Relaxed structures from a DFT study of these cases:
- a 2-atom Sb cluster on bare InP(110)
- a single Sb adatom on bare InP(110)
- a 3-atom Sb cluster on bare InP(110)
- a 4-atom Sb cluster on bare InP(110)
- a 5-atom Sb cluster on bare InP(110)
- a 6-atom Sb cluster on bare InP(110)

They can include metastable forms and reference structures, such as a clean host or a free molecule. Learned potentials proposed many of the starting structures, and made any amorphous part.

A slab (In30P30Sb3, net moment 1 μB), relaxed in r2SCAN+rVV10 with the first 24 atoms held:
63
Lattice="12.4857 0 0 0 11.7716 0 0 0 27.3" pbc="T T F"
P 2.081 1.657 2.001
P 6.243 1.657 2.001
P 10.405 1.657 2.001
P 2.081 7.543 2.001
P 6.243 7.543 2.001
P 10.405 7.543 2.001
In 0 0.414 2.651
In 4.162 0.414 2.651
In 8.324 0.414 2.651
In 0 6.3 2.651
In 4.162 6.3 2.651
In 8.324 6.3 2.651
In 2.081 2.927 4.232
In 6.243 2.927 4.232
In 10.405 2.927 4.232
In 2.081 8.813 4.232
In 6.243 8.813 4.232
In 10.405 8.813 4.232
P 0 4.406 4.312
P 4.162 4.406 4.312
P 8.324 4.406 4.312
P 0 10.292 4.312
P 4.162 10.292 4.312
P 8.324 10.292 4.312
In 4.192 0.003 6.391
In 12.469 0.007 6.382
P 2.091 1.469 6.355
P 6.257 1.517 6.407
P 10.403 1.516 6.397
In 0.003 5.91 6.384
In 4.168 5.89 6.417
In 8.311 5.888 6.402
P 2.091 7.398 6.389
P 6.239 7.4 6.392
P 10.396 7.377 6.377
In 8.332 11.77 6.4
In 2.107 2.985 8.4
P 0.005 4.418 8.445
P -0.001 10.227 8.414
In 6.201 2.98 8.54
In 10.399 2.959 8.538
P 8.311 4.424 8.504
P 4.152 4.492 8.538
P 4.159 10.303 8.484
P 8.345 10.25 8.457
In 10.414 8.731 8.567
In 2.107 8.757 8.582
In 6.237 8.783 8.574
In 12.265 0.294 10.063
In 8.304 0.39 10.084
In 4.267 0.393 10.164
In 8.324 6.326 10.185
In 0.09 6.2 10.252
P 1.974 1.469 10.549
In 4.162 6.184 10.536
P 6.27 1.703 10.807
P 10.354 1.677 10.79
P 10.461 7.483 10.803
P 2.081 7.608 10.822
P 6.271 7.594 10.807
Sb 1.607 3.594 11.987
Sb 4.353 3.989 12.461
Sb 2.653 3.37 14.552

A slab (In30P30Sb3, net moment 1 μB), relaxed in PBEsol with the first 24 atoms held:
63
Lattice="12.4857 0 0 0 11.7716 0 0 0 27.3" pbc="T T F"
P 2.081 1.657 2.001
P 6.243 1.657 2.001
P 10.405 1.657 2.001
P 2.081 7.543 2.001
P 6.243 7.543 2.001
P 10.405 7.543 2.001
In 0 0.414 2.651
In 4.162 0.414 2.651
In 8.324 0.414 2.651
In 0 6.3 2.651
In 4.162 6.3 2.651
In 8.324 6.3 2.651
In 2.081 2.927 4.232
In 6.243 2.927 4.232
In 10.405 2.927 4.232
In 2.081 8.813 4.232
In 6.243 8.813 4.232
In 10.405 8.813 4.232
P 0 4.406 4.312
P 4.162 4.406 4.312
P 8.324 4.406 4.312
P 0 10.292 4.312
P 4.162 10.292 4.312
P 8.324 10.292 4.312
P 2.071 1.432 6.325
In 4.194 0.005 6.375
P 6.271 1.478 6.362
P 10.36 1.462 6.365
In 8.338 5.914 6.394
In 12.474 5.932 6.392
In 4.178 5.964 6.354
P 2.075 7.433 6.405
P 6.264 7.425 6.399
P 10.41 7.437 6.409
In 8.305 11.705 6.422
In 12.447 11.765 6.394
In 2.096 3 8.31
P 4.189 4.389 8.305
P 12.454 4.373 8.386
In 6.262 2.946 8.455
In 10.383 2.93 8.456
P 8.325 4.433 8.472
In 2.091 8.915 8.524
P 8.294 10.232 8.53
P 4.212 10.31 8.479
P 12.482 10.372 8.55
In 10.421 8.775 8.628
In 6.199 8.679 8.661
In 8.356 0.432 10.087
In 4.36 0.455 10.068
In 12.424 0.56 10.151
In 8.261 6.303 10.2
P 2.031 7.171 10.341
In 4.124 5.659 10.494
In 12.304 5.833 10.462
P 2.219 1.732 10.571
P 6.329 1.774 10.769
P 10.367 1.79 10.784
P 6.069 7.331 10.839
P 10.389 7.477 10.803
Sb 3.064 3.547 12.26
Sb 1.738 7.511 12.815
Sb 0.665 4.886 13.023

A slab (In30P30Sb3, net moment 1 μB), relaxed in rev-vdW-DF2 with the first 24 atoms held:
63
Lattice="12.4857 0 0 0 11.7716 0 0 0 27.3" pbc="T T F"
P 2.081 1.657 2.001
P 6.243 1.657 2.001
P 10.405 1.657 2.001
P 2.081 7.543 2.001
P 6.243 7.543 2.001
P 10.405 7.543 2.001
In 0 0.414 2.651
In 4.162 0.414 2.651
In 8.324 0.414 2.651
In 0 6.3 2.651
In 4.162 6.3 2.651
In 8.324 6.3 2.651
In 2.081 2.927 4.232
In 6.243 2.927 4.232
In 10.405 2.927 4.232
In 2.081 8.813 4.232
In 6.243 8.813 4.232
In 10.405 8.813 4.232
P 0 4.406 4.312
P 4.162 4.406 4.312
P 8.324 4.406 4.312
P 0 10.292 4.312
P 4.162 10.292 4.312
P 8.324 10.292 4.312
P 2.073 1.441 6.363
P 6.273 1.487 6.398
P 10.36 1.469 6.402
In 4.177 5.948 6.397
In 8.337 5.898 6.435
In 12.473 5.916 6.433
P 2.074 7.439 6.439
P 6.264 7.429 6.434
P 10.409 7.44 6.442
In 4.196 11.767 6.413
In 12.448 11.754 6.433
In 8.306 11.693 6.46
In 2.099 2.985 8.391
P 4.191 4.399 8.395
In 6.261 2.925 8.535
In 10.384 2.907 8.537
P 8.326 4.437 8.549
P 12.453 4.377 8.465
P 4.216 10.308 8.542
In 2.091 8.897 8.599
P 8.293 10.23 8.594
P 12.479 10.374 8.618
In 6.2 8.653 8.738
In 10.421 8.753 8.701
In 4.367 0.416 10.207
In 8.361 0.401 10.223
In 12.419 0.523 10.302
In 8.261 6.283 10.344
P 2.029 7.175 10.462
In 4.127 5.637 10.631
In 12.298 5.811 10.588
P 2.221 1.727 10.69
P 6.334 1.78 10.894
P 10.367 1.804 10.918
P 10.394 7.501 10.927
P 6.062 7.352 10.973
Sb 3.067 3.528 12.433
Sb 1.723 7.59 12.945
Sb 0.656 4.918 13.188

A slab (In30P30Sb3, net moment 1 μB), relaxed in PBEsol with the first 24 atoms held:
63
Lattice="12.4857 0 0 0 11.7716 0 0 0 27.3" pbc="T T F"
P 2.081 1.657 2.001
P 6.243 1.657 2.001
P 10.405 1.657 2.001
P 2.081 7.543 2.001
P 6.243 7.543 2.001
P 10.405 7.543 2.001
In 0 0.414 2.651
In 4.162 0.414 2.651
In 8.324 0.414 2.651
In 0 6.3 2.651
In 4.162 6.3 2.651
In 8.324 6.3 2.651
In 2.081 2.927 4.232
In 6.243 2.927 4.232
In 10.405 2.927 4.232
In 2.081 8.813 4.232
In 6.243 8.813 4.232
In 10.405 8.813 4.232
P 0 4.406 4.312
P 4.162 4.406 4.312
P 8.324 4.406 4.312
P 0 10.292 4.312
P 4.162 10.292 4.312
P 8.324 10.292 4.312
P 6.243 7.343 6.312
In 4.126 0.052 6.361
In 8.361 0.052 6.361
P 2.044 1.519 6.386
P 6.243 1.498 6.381
P 10.442 1.519 6.386
In 0 5.882 6.405
In 4.13 5.89 6.399
In 8.356 5.89 6.399
P 2.071 7.393 6.393
P 10.415 7.394 6.393
In 0 11.738 6.416
In 6.243 9.007 8.21
P 4.108 10.326 8.43
P 8.378 10.326 8.431
In 2.09 2.926 8.544
In 6.243 2.93 8.519
In 10.396 2.926 8.544
P 0 4.403 8.493
P 4.164 4.409 8.459
P 8.322 4.409 8.459
P 0 10.222 8.492
In 2.102 8.735 8.591
In 10.385 8.735 8.591
In 0 0.396 10.091
In 4.173 0.414 10.129
In 8.313 0.414 10.13
In 0 6.286 10.181
P 6.243 7.526 10.255
In 4.123 6.02 10.432
In 8.363 6.021 10.431
P 2.076 1.641 10.767
P 10.41 1.642 10.767
P 6.243 1.684 10.771
P 2.106 7.499 10.84
P 10.38 7.499 10.84
Sb 6.242 4.986 12.232
Sb 6.243 9.101 12.169
Sb 6.241 7.147 14.015

A slab (In30P30Sb3, net moment 1 μB), relaxed in rev-vdW-DF2 with the first 24 atoms held:
63
Lattice="12.4857 0 0 0 11.7716 0 0 0 27.3" pbc="T T F"
P 2.081 1.657 2.001
P 6.243 1.657 2.001
P 10.405 1.657 2.001
P 2.081 7.543 2.001
P 6.243 7.543 2.001
P 10.405 7.543 2.001
In 0 0.414 2.651
In 4.162 0.414 2.651
In 8.324 0.414 2.651
In 0 6.3 2.651
In 4.162 6.3 2.651
In 8.324 6.3 2.651
In 2.081 2.927 4.232
In 6.243 2.927 4.232
In 10.405 2.927 4.232
In 2.081 8.813 4.232
In 6.243 8.813 4.232
In 10.405 8.813 4.232
P 0 4.406 4.312
P 4.162 4.406 4.312
P 8.324 4.406 4.312
P 0 10.292 4.312
P 4.162 10.292 4.312
P 8.324 10.292 4.312
P 6.243 7.345 6.343
In 4.124 0.042 6.398
In 8.362 0.042 6.398
P 2.043 1.528 6.424
P 6.243 1.506 6.417
P 10.444 1.528 6.424
In 0 5.868 6.444
In 4.129 5.873 6.442
In 8.357 5.873 6.442
P 2.071 7.399 6.429
P 10.414 7.399 6.429
In 0 11.726 6.456
In 6.243 8.989 8.278
P 4.166 4.416 8.542
P 8.319 4.416 8.542
P 4.103 10.328 8.495
P 8.383 10.329 8.495
In 2.092 2.908 8.626
In 6.243 2.909 8.598
In 10.394 2.908 8.626
P 0 4.409 8.568
P 0 10.225 8.563
In 2.102 8.711 8.67
In 10.385 8.712 8.67
In 0 0.373 10.231
In 4.165 0.385 10.264
In 8.32 0.385 10.264
In 0 6.265 10.324
P 6.243 7.541 10.372
In 4.123 6 10.572
In 8.362 6 10.57
P 2.076 1.66 10.902
P 6.243 1.681 10.888
P 10.41 1.66 10.902
P 2.108 7.52 10.973
P 10.377 7.52 10.972
Sb 6.243 9.135 12.3
Sb 6.242 4.964 12.416
Sb 6.242 7.182 14.181

A slab (In30P30Sb4), relaxed in r2SCAN+rVV10 with the first 24 atoms held:
64
Lattice="12.4857 0 0 0 11.7716 0 0 0 27.3" pbc="T T F"
P 2.081 1.657 2.001
P 6.243 1.657 2.001
P 10.405 1.657 2.001
P 2.081 7.543 2.001
P 6.243 7.543 2.001
P 10.405 7.543 2.001
In 0 0.414 2.651
In 4.162 0.414 2.651
In 8.324 0.414 2.651
In 0 6.3 2.651
In 4.162 6.3 2.651
In 8.324 6.3 2.651
In 2.081 2.927 4.232
In 6.243 2.927 4.232
In 10.405 2.927 4.232
In 2.081 8.813 4.232
In 6.243 8.813 4.232
In 10.405 8.813 4.232
P 0 4.406 4.312
P 4.162 4.406 4.312
P 8.324 4.406 4.312
P 0 10.292 4.312
P 4.162 10.292 4.312
P 8.324 10.292 4.312
P 10.383 1.456 6.343
In 0.025 0.059 6.362
P 2.147 1.475 6.375
P 6.217 1.519 6.4
In 4.182 5.871 6.427
In 8.314 5.906 6.395
In 12.482 5.897 6.399
P 2.093 7.366 6.352
P 6.245 7.408 6.42
P 10.401 7.398 6.381
In 4.204 11.718 6.427
In 8.277 11.77 6.402
P 0.031 4.285 8.351
P 8.331 4.364 8.384
In 2.025 8.897 8.376
In 10.407 8.922 8.446
P 12.463 10.404 8.438
In 10.404 2.88 8.451
In 6.212 2.975 8.534
P 4.214 10.234 8.538
P 8.304 10.357 8.544
In 2.066 2.795 8.572
P 4.087 4.444 8.561
In 6.324 8.701 8.665
In 4.181 0.4 10.173
In 8.272 0.517 10.19
In 4.266 6.327 10.282
P 10.42 7.236 10.317
In 0.006 5.72 10.396
P 1.93 7.46 10.501
In 8.378 5.65 10.574
P 10.466 1.669 10.739
In 0.368 11.55 10.684
P 6.202 1.745 10.807
P 2.103 1.622 10.853
P 6.43 7.38 10.892
Sb 1.092 9.073 12.326
Sb 9.527 3.568 12.368
Sb 10.96 7.836 12.719
Sb 11.906 5.08 13.068

A slab (In30P30Sb4), relaxed in r2SCAN+rVV10 with the first 24 atoms held:
64
Lattice="12.4857 0 0 0 11.7716 0 0 0 27.3" pbc="T T F"
P 2.081 1.657 2.001
P 6.243 1.657 2.001
P 10.405 1.657 2.001
P 2.081 7.543 2.001
P 6.243 7.543 2.001
P 10.405 7.543 2.001
In 0 0.414 2.651
In 4.162 0.414 2.651
In 8.324 0.414 2.651
In 0 6.3 2.651
In 4.162 6.3 2.651
In 8.324 6.3 2.651
In 2.081 2.927 4.232
In 6.243 2.927 4.232
In 10.405 2.927 4.232
In 2.081 8.813 4.232
In 6.243 8.813 4.232
In 10.405 8.813 4.232
P 0 4.406 4.312
P 4.162 4.406 4.312
P 8.324 4.406 4.312
P 0 10.292 4.312
P 4.162 10.292 4.312
P 8.324 10.292 4.312
In 4.113 0.082 6.342
P 6.264 7.344 6.3
In 8.399 0.04 6.365
P 2.013 1.513 6.388
P 6.273 1.467 6.357
P 10.449 1.55 6.424
In 4.161 5.891 6.394
In 12.476 5.872 6.418
P 2.079 7.366 6.387
P 10.409 7.382 6.413
In 12.464 11.713 6.448
In 8.354 5.854 6.454
In 6.249 9.03 8.178
P 4.194 4.299 8.352
P 8.402 10.326 8.436
P 4.121 10.37 8.396
In 6.304 2.876 8.495
P 0.015 4.412 8.532
In 2.144 8.78 8.52
In 2.093 2.886 8.569
In 10.361 2.976 8.599
P 8.29 4.482 8.6
In 10.355 8.675 8.649
P 12.477 10.184 8.556
In 0.018 0.382 10.142
In 8.347 0.411 10.14
In 4.195 0.357 10.205
P 6.136 7.593 10.186
In 12.327 6.209 10.303
In 4.418 5.679 10.436
P 2.265 7.139 10.585
P 2.101 1.624 10.806
P 10.432 1.637 10.798
P 6.27 1.653 10.767
In 8.095 5.979 10.77
P 10.274 7.459 10.937
Sb 5.629 9.208 12.011
Sb 5.996 4.787 12.598
Sb 2.869 8.511 12.634
Sb 5.094 7.165 13.944

A slab (In30P30Sb4), relaxed in PBEsol with the first 24 atoms held:
64
Lattice="12.4857 0 0 0 11.7716 0 0 0 27.3" pbc="T T F"
P 2.081 1.657 2.001
P 6.243 1.657 2.001
P 10.405 1.657 2.001
P 2.081 7.543 2.001
P 6.243 7.543 2.001
P 10.405 7.543 2.001
In 0 0.414 2.651
In 4.162 0.414 2.651
In 8.324 0.414 2.651
In 0 6.3 2.651
In 4.162 6.3 2.651
In 8.324 6.3 2.651
In 2.081 2.927 4.232
In 6.243 2.927 4.232
In 10.405 2.927 4.232
In 2.081 8.813 4.232
In 6.243 8.813 4.232
In 10.405 8.813 4.232
P 0 4.406 4.312
P 4.162 4.406 4.312
P 8.324 4.406 4.312
P 0 10.292 4.312
P 4.162 10.292 4.312
P 8.324 10.292 4.312
P 10.383 1.455 6.335
P 2.091 7.368 6.347
In 8.275 0.006 6.393
In 0.025 0.064 6.353
P 2.145 1.477 6.368
P 6.215 1.522 6.394
In 4.181 5.877 6.42
In 8.312 5.914 6.385
In 12.481 5.904 6.39
P 6.243 7.411 6.414
P 10.399 7.399 6.376
In 4.204 11.725 6.419
P 0.03 4.282 8.335
In 10.402 2.882 8.435
P 8.331 4.365 8.366
In 2.025 8.9 8.366
In 10.405 8.926 8.434
P 12.462 10.401 8.421
In 6.211 2.981 8.52
P 4.084 4.443 8.546
P 4.213 10.236 8.523
P 8.301 10.358 8.526
In 2.066 2.796 8.559
In 6.321 8.706 8.652
In 4.185 0.416 10.135
In 8.272 0.531 10.151
In 4.264 6.342 10.246
P 10.414 7.232 10.295
In 0.001 5.726 10.367
In 8.37 5.659 10.544
P 1.922 7.459 10.48
P 10.472 1.666 10.714
In 0.367 11.555 10.656
P 2.104 1.623 10.836
P 6.205 1.756 10.79
P 6.429 7.386 10.873
Sb 9.524 3.568 12.318
Sb 1.084 9.073 12.298
Sb 10.961 7.838 12.69
Sb 11.882 5.087 13.04

A slab (In30P30Sb4), relaxed in rev-vdW-DF2 with the first 24 atoms held:
64
Lattice="12.4857 0 0 0 11.7716 0 0 0 27.3" pbc="T T F"
P 2.081 1.657 2.001
P 6.243 1.657 2.001
P 10.405 1.657 2.001
P 2.081 7.543 2.001
P 6.243 7.543 2.001
P 10.405 7.543 2.001
In 0 0.414 2.651
In 4.162 0.414 2.651
In 8.324 0.414 2.651
In 0 6.3 2.651
In 4.162 6.3 2.651
In 8.324 6.3 2.651
In 2.081 2.927 4.232
In 6.243 2.927 4.232
In 10.405 2.927 4.232
In 2.081 8.813 4.232
In 6.243 8.813 4.232
In 10.405 8.813 4.232
P 0 4.406 4.312
P 4.162 4.406 4.312
P 8.324 4.406 4.312
P 0 10.292 4.312
P 4.162 10.292 4.312
P 8.324 10.292 4.312
In 0.025 0.05 6.394
P 2.146 1.482 6.404
P 6.214 1.528 6.428
P 10.38 1.46 6.371
In 8.313 5.9 6.425
In 12.479 5.891 6.429
P 2.09 7.374 6.382
P 10.399 7.408 6.413
In 8.273 11.764 6.431
In 4.181 5.864 6.46
P 6.242 7.416 6.452
In 4.205 11.711 6.458
P 0.027 4.281 8.407
In 2.018 8.891 8.437
In 10.394 2.863 8.512
P 8.33 4.378 8.452
In 10.412 8.913 8.513
P 12.461 10.42 8.511
In 2.066 2.777 8.633
In 6.215 2.962 8.595
P 4.085 4.443 8.616
P 4.213 10.242 8.597
P 8.296 10.353 8.592
In 6.316 8.685 8.732
In 4.18 0.402 10.271
In 8.268 0.496 10.287
In 4.269 6.313 10.389
P 10.416 7.225 10.409
In 0 5.691 10.491
P 1.916 7.456 10.583
In 8.361 5.635 10.682
P 10.476 1.66 10.829
In 0.367 11.55 10.799
P 6.205 1.771 10.918
P 2.099 1.658 10.963
P 6.434 7.407 11.01
Sb 1.104 9.068 12.443
Sb 9.506 3.54 12.478
Sb 10.936 7.848 12.832
Sb 11.898 5.072 13.191

A slab (In30P30Sb4), relaxed in PBEsol with the first 24 atoms held:
64
Lattice="12.4857 0 0 0 11.7716 0 0 0 27.3" pbc="T T F"
P 2.081 1.657 2.001
P 6.243 1.657 2.001
P 10.405 1.657 2.001
P 2.081 7.543 2.001
P 6.243 7.543 2.001
P 10.405 7.543 2.001
In 0 0.414 2.651
In 4.162 0.414 2.651
In 8.324 0.414 2.651
In 0 6.3 2.651
In 4.162 6.3 2.651
In 8.324 6.3 2.651
In 2.081 2.927 4.232
In 6.243 2.927 4.232
In 10.405 2.927 4.232
In 2.081 8.813 4.232
In 6.243 8.813 4.232
In 10.405 8.813 4.232
P 0 4.406 4.312
P 4.162 4.406 4.312
P 8.324 4.406 4.312
P 0 10.292 4.312
P 4.162 10.292 4.312
P 8.324 10.292 4.312
In 4.106 0.085 6.337
P 6.259 7.346 6.296
In 8.396 0.044 6.358
P 2.006 1.516 6.381
P 6.267 1.466 6.351
P 10.445 1.551 6.413
In 4.154 5.899 6.384
In 8.35 5.86 6.442
In 12.471 5.88 6.409
P 2.073 7.372 6.383
P 10.402 7.387 6.408
In 12.461 11.719 6.437
In 6.247 9.032 8.174
P 4.186 4.298 8.336
P 8.393 10.333 8.431
P 4.123 10.372 8.387
In 6.298 2.882 8.478
P 0.017 4.413 8.516
In 2.141 8.785 8.514
P 12.468 10.18 8.53
In 2.091 2.88 8.562
In 10.361 2.981 8.578
P 8.287 4.481 8.58
In 10.349 8.681 8.639
In 0.009 0.387 10.098
In 8.337 0.44 10.109
In 4.205 0.359 10.191
P 6.134 7.58 10.167
In 12.321 6.223 10.27
In 4.41 5.681 10.412
P 2.264 7.138 10.563
In 8.104 5.98 10.736
P 2.094 1.606 10.79
P 10.432 1.65 10.773
P 6.263 1.691 10.766
P 10.267 7.466 10.923
Sb 5.623 9.203 11.985
Sb 6.024 4.771 12.533
Sb 2.889 8.477 12.626
Sb 5.118 7.131 13.905

A slab (In30P30Sb4), relaxed in rev-vdW-DF2 with the first 24 atoms held:
64
Lattice="12.4857 0 0 0 11.7716 0 0 0 27.3" pbc="T T F"
P 2.081 1.657 2.001
P 6.243 1.657 2.001
P 10.405 1.657 2.001
P 2.081 7.543 2.001
P 6.243 7.543 2.001
P 10.405 7.543 2.001
In 0 0.414 2.651
In 4.162 0.414 2.651
In 8.324 0.414 2.651
In 0 6.3 2.651
In 4.162 6.3 2.651
In 8.324 6.3 2.651
In 2.081 2.927 4.232
In 6.243 2.927 4.232
In 10.405 2.927 4.232
In 2.081 8.813 4.232
In 6.243 8.813 4.232
In 10.405 8.813 4.232
P 0 4.406 4.312
P 4.162 4.406 4.312
P 8.324 4.406 4.312
P 0 10.292 4.312
P 4.162 10.292 4.312
P 8.324 10.292 4.312
P 6.261 7.349 6.327
In 8.4 0.032 6.395
In 4.106 0.076 6.373
P 2.005 1.524 6.418
P 6.27 1.472 6.385
In 4.155 5.882 6.426
In 12.471 5.867 6.449
P 2.074 7.376 6.417
P 10.402 7.391 6.445
P 10.447 1.56 6.451
In 8.351 5.841 6.489
In 12.46 11.706 6.478
In 6.246 9.008 8.249
P 4.191 4.299 8.414
P 8.398 10.33 8.493
P 4.121 10.377 8.453
In 2.088 2.866 8.638
In 6.305 2.859 8.554
P 0.014 4.419 8.591
In 2.142 8.766 8.584
P 12.467 10.183 8.605
In 10.358 2.962 8.661
P 8.287 4.489 8.668
In 10.348 8.656 8.717
In 0.012 0.367 10.242
In 8.345 0.403 10.243
In 4.195 0.338 10.315
P 6.135 7.575 10.279
In 12.316 6.196 10.417
In 4.406 5.65 10.538
P 2.267 7.144 10.682
P 2.095 1.636 10.92
P 6.265 1.684 10.878
P 10.431 1.664 10.91
In 8.103 5.955 10.891
P 10.264 7.492 11.058
Sb 5.666 9.216 12.121
Sb 5.987 4.747 12.717
Sb 2.872 8.525 12.745
Sb 5.105 7.162 14.081

A slab (In30P30Sb5, net moment 1 μB), relaxed in r2SCAN+rVV10 with the first 24 atoms held:
65
Lattice="12.4857 0 0 0 11.7716 0 0 0 27.3" pbc="T T F"
P 2.081 1.657 2.001
P 6.243 1.657 2.001
P 10.405 1.657 2.001
P 2.081 7.543 2.001
P 6.243 7.543 2.001
P 10.405 7.543 2.001
In 0 0.414 2.651
In 4.162 0.414 2.651
In 8.324 0.414 2.651
In 0 6.3 2.651
In 4.162 6.3 2.651
In 8.324 6.3 2.651
In 2.081 2.927 4.232
In 6.243 2.927 4.232
In 10.405 2.927 4.232
In 2.081 8.813 4.232
In 6.243 8.813 4.232
In 10.405 8.813 4.232
P 0 4.406 4.312
P 4.162 4.406 4.312
P 8.324 4.406 4.312
P 0 10.292 4.312
P 4.162 10.292 4.312
P 8.324 10.292 4.312
In 4.138 0.091 6.338
P 2.067 7.308 6.322
P 6.253 7.35 6.348
In 8.385 0.042 6.371
P 2.038 1.529 6.392
P 6.273 1.493 6.368
P 10.445 1.555 6.421
In 12.459 5.837 6.433
In 4.174 5.854 6.441
In 8.332 5.851 6.44
P 10.403 7.362 6.394
In 12.473 11.758 6.415
In 2.125 8.838 8.326
In 6.23 8.93 8.346
P 4.141 10.338 8.319
P 8.374 10.295 8.418
In 6.223 2.888 8.512
P 4.149 4.347 8.512
P 8.294 4.405 8.54
P 12.47 10.255 8.497
In 2.099 2.841 8.61
In 10.408 2.984 8.593
P 0.055 4.454 8.597
In 10.391 8.722 8.576
In 8.437 0.33 10.151
In 12.465 0.396 10.166
In 12.446 6.385 10.281
P 6.27 7.417 10.336
P 6.078 1.204 10.528
P 2.296 7.48 10.502
In 3.791 11.516 10.531
In 4.292 5.8 10.586
In 8.366 5.913 10.627
P 2.065 1.594 10.829
P 10.401 1.676 10.835
P 10.345 7.56 10.86
Sb 3.005 9.238 12.254
Sb 5.734 8.383 12.619
Sb 5.886 2.406 12.73
Sb 7.634 4.593 13.063
Sb 4.979 5.673 13.356

A slab (In30P30Sb5, net moment 1 μB), relaxed in r2SCAN+rVV10 with the first 24 atoms held:
65
Lattice="12.4857 0 0 0 11.7716 0 0 0 27.3" pbc="T T F"
P 2.081 1.657 2.001
P 6.243 1.657 2.001
P 10.405 1.657 2.001
P 2.081 7.543 2.001
P 6.243 7.543 2.001
P 10.405 7.543 2.001
In 0 0.414 2.651
In 4.162 0.414 2.651
In 8.324 0.414 2.651
In 0 6.3 2.651
In 4.162 6.3 2.651
In 8.324 6.3 2.651
In 2.081 2.927 4.232
In 6.243 2.927 4.232
In 10.405 2.927 4.232
In 2.081 8.813 4.232
In 6.243 8.813 4.232
In 10.405 8.813 4.232
P 0 4.406 4.312
P 4.162 4.406 4.312
P 8.324 4.406 4.312
P 0 10.292 4.312
P 4.162 10.292 4.312
P 8.324 10.292 4.312
P 2.063 1.42 6.32
P 6.255 1.451 6.329
In 4.133 5.974 6.337
P 6.272 7.369 6.348
P 10.396 1.482 6.399
In 8.387 5.919 6.381
In 12.481 5.87 6.419
P 2.042 7.423 6.397
P 10.447 7.439 6.426
In 4.168 11.735 6.446
In 8.334 11.726 6.45
In 12.454 11.727 6.433
In 2.138 2.919 8.344
In 6.233 3.021 8.32
P 4.143 4.433 8.306
P 8.36 4.418 8.45
P 12.483 4.355 8.497
In 6.216 8.764 8.479
P 4.16 10.263 8.536
In 10.388 2.845 8.579
In 2.109 8.754 8.606
In 10.404 8.878 8.593
P 8.287 10.297 8.565
P 0.054 10.353 8.602
In 8.421 6.239 10.183
In 12.456 6.276 10.153
In 12.47 0.509 10.293
P 6.279 1.508 10.316
P 2.342 1.569 10.539
In 3.772 5.642 10.493
P 6.053 7.094 10.506
In 8.394 0.046 10.661
In 4.34 11.625 10.716
P 2.049 7.486 10.812
P 10.405 7.57 10.835
P 10.371 1.695 10.871
Sb 3.033 3.381 12.243
Sb 5.412 8.874 12.199
Sb 5.841 2.717 12.486
Sb 7.588 10.449 13.06
Sb 5.159 0.174 13.566

A slab (In30P30Sb5, net moment 1 μB), relaxed in r2SCAN+rVV10 with the first 24 atoms held:
65
Lattice="12.4857 0 0 0 11.7716 0 0 0 27.3" pbc="T T F"
P 2.081 1.657 2.001
P 6.243 1.657 2.001
P 10.405 1.657 2.001
P 2.081 7.543 2.001
P 6.243 7.543 2.001
P 10.405 7.543 2.001
In 0 0.414 2.651
In 4.162 0.414 2.651
In 8.324 0.414 2.651
In 0 6.3 2.651
In 4.162 6.3 2.651
In 8.324 6.3 2.651
In 2.081 2.927 4.232
In 6.243 2.927 4.232
In 10.405 2.927 4.232
In 2.081 8.813 4.232
In 6.243 8.813 4.232
In 10.405 8.813 4.232
P 0 4.406 4.312
P 4.162 4.406 4.312
P 8.324 4.406 4.312
P 0 10.292 4.312
P 4.162 10.292 4.312
P 8.324 10.292 4.312
P 6.258 1.425 6.334
In 4.128 0 6.419
P 2.03 1.459 6.369
P 10.419 1.494 6.394
In 4.152 5.927 6.37
In 8.355 5.932 6.382
In 12.482 5.898 6.408
P 2.075 7.412 6.4
P 6.248 7.396 6.36
P 10.421 7.428 6.418
In 8.364 11.746 6.408
In 12.455 11.707 6.442
P 4.171 4.29 8.283
In 6.313 2.938 8.364
P 8.342 4.453 8.41
In 6.155 8.906 8.414
In 2.127 2.807 8.544
In 10.408 2.965 8.51
P 0.056 4.388 8.474
In 2.148 8.902 8.496
P 8.313 10.298 8.538
P 12.441 10.238 8.576
P 4.161 10.455 8.592
In 10.332 8.704 8.674
In 8.466 0.461 10.149
In 0.06 0.442 10.166
In 12.283 6.175 10.23
In 4.18 5.634 10.377
P 6.127 7.291 10.369
P 2.152 7.216 10.488
In 8.225 5.722 10.638
P 6.363 1.767 10.662
In 4.133 0.145 10.817
P 2.084 1.728 10.847
P 10.484 1.743 10.789
P 10.229 7.38 10.907
Sb 5.606 8.762 12.335
Sb 7.178 3.558 12.363
Sb 2.723 8.526 12.573
Sb 4.41 4.282 12.793
Sb 4.472 6.797 14.128

A slab (In30P30Sb5, net moment 1 μB), relaxed in r2SCAN+rVV10 with the first 24 atoms held:
65
Lattice="12.4857 0 0 0 11.7716 0 0 0 27.3" pbc="T T F"
P 2.081 1.657 2.001
P 6.243 1.657 2.001
P 10.405 1.657 2.001
P 2.081 7.543 2.001
P 6.243 7.543 2.001
P 10.405 7.543 2.001
In 0 0.414 2.651
In 4.162 0.414 2.651
In 8.324 0.414 2.651
In 0 6.3 2.651
In 4.162 6.3 2.651
In 8.324 6.3 2.651
In 2.081 2.927 4.232
In 6.243 2.927 4.232
In 10.405 2.927 4.232
In 2.081 8.813 4.232
In 6.243 8.813 4.232
In 10.405 8.813 4.232
P 0 4.406 4.312
P 4.162 4.406 4.312
P 8.324 4.406 4.312
P 0 10.292 4.312
P 4.162 10.292 4.312
P 8.324 10.292 4.312
P 2.06 7.345 6.341
In 4.167 0.002 6.401
In 12.473 0.007 6.404
P 2.082 1.486 6.353
P 6.256 1.481 6.356
P 10.406 1.511 6.412
In 8.361 5.837 6.434
In 4.188 5.946 6.358
In 12.439 5.881 6.402
P 6.302 7.379 6.386
P 10.381 7.413 6.414
In 8.344 11.757 6.427
In 2.116 2.977 8.416
In 6.181 3.006 8.387
P 4.135 4.514 8.428
In 2.093 8.776 8.442
P 4.173 10.244 8.412
P 0.026 10.273 8.425
P 8.373 4.344 8.546
P 12.473 4.386 8.494
In 6.22 8.75 8.56
In 10.391 8.875 8.553
P 8.263 10.36 8.576
In 10.471 2.781 8.662
In 12.41 6.283 10.142
In 8.332 6.306 10.158
In 8.405 0.469 10.317
P 2.1 1.394 10.397
In 4.144 11.652 10.512
P 6.062 1.629 10.557
In 4.519 5.76 10.625
P 2.122 7.423 10.652
In 0.076 11.511 10.662
P 6.277 7.572 10.824
P 10.397 7.588 10.796
P 10.594 1.491 10.912
Sb 5.258 3.383 12.301
Sb 1.234 9.251 12.331
Sb 2.424 2.75 12.476
Sb 3.856 10.224 12.903
Sb 2.659 0.582 14.317
